First-principles data

When Gd(NO3)(OH)2 [P21] is calculated with optB86b-vdW, the lattice constant a is 6.300 Å, the lattice constant b is 3.721 Å, the lattice constant c is 7.723 Å and the cell angle β is 96.56 degrees.